Computed values

SiO₂/Si₀.₇₅Ge₀.₂₅(001) interface with the Si₀.₇₅Ge₀.₂₅ strained to Si, Si dangling bond (backed by two Si and one Ge, a model of the Pb1 centre) with B in place of the Si near the interface, in the Si₀.₇₅Ge₀.₂₅, 1.0 Å away from interface 1 by TASK (remark: one site in one model; shallow levels aren't counted) -> stable charge with the Fermi level at the VBM of Si0.75Ge0.25 0.00 e, stable charge with the Fermi level at the CBM of Si0.75Ge0.25 -1 e
Te on Si's site near the interface of pseudomorphic Si0.75Ge0.25 on Si(001), Δz = 2.0 Å into Si from interface 1, site with coordination 4 (all Si) by TASK (remark: one site in one model; shallow levels aren't counted) -> stable charge with the Fermi level at the VBM of Si0.75Ge0.25 2 e, stable charge with the Fermi level at the CBM of Si0.75Ge0.25 0.00 e